DFT results

r²SCAN predicts that the (001) surface of Ti3W (P21/m) (ending in Ti over Ti and TiW) has a direction-averaged surface stress (tensile positive) of 2.6 N/m.

r²SCAN gives Ba3Mn2WO9 (P-3m1, #164) an E_f of -2.73 eV atom⁻¹.

r²SCAN predicts that the (10-12) surface of BiScRuO6 (P-31c) (ending in 2 O over O) has a sphere-integrated magnetic moment of the topmost ruthenium atoms of 0.43 μ_B.

r2SCAN with HSE06 band edges predicts that V_Ba in BaZnO2 (P3121, #152) (growth conditions giving the lowest defect formation energy) (remark: further charges may be stable) has an energy of formation for net charge -1 with the electron chemical potential at the VBM of 4.36 eV and an energy of formation for net charge -2 with the electron chemical potential at the VBM of 5.36 eV.

r²SCAN gives the (100) surface plane of HfAu (P4/nmm, #129) (outermost layer a half-occupied layer of HfAu, subsurface HfAu) a work function φ of 3.62 eV.

r²SCAN predicts that the (01-12) surface plane of HoAl3(BO3)4 (R32, #155) (outermost layer O, subsurface HoBO (out of HoAlB2O2) and O, from the bulk band edges) (remark: 4f levels left out) has an IP of 7.58 eV.

r2SCAN+rVV10 with HSE06 band edges gives interstitial O in Bi2OS2 (P4/nmm) (in the growth that favours it most) a defect formation energy at mid-gap of 1.56 eV.

r2SCAN with HSE06 band edges gives V_O in K6Si2O7 (P21/c, #14) (4e (0.43, 0.66, 0.63)) (remark: further charges may be stable) a ZPL position for hole capture by a center of charge 0 of 2.74 eV, an E_rel (h⁺ capture at q = 0) of 1.19 eV, an average phonon energy for hole capture in charge state 0 of 69 meV, a lower bound on the electron–phonon coupling strength (Huang–Rhys S) for hole capture at defect charge 0 of 17.4, a classical barrier for nonradiative hole capture in charge state 0 of 0.51 eV and a PL peak position for radiative hole capture by the 0 charge state of 1.56 eV.